DFT results

crystal  symmetry  functional  contrast of the reflectance between polarisations at 633 nm [points]  redness a* less yellowness b*
TiSc4N5  I4/mmm, tetragonal  r²SCAN  2  -1.3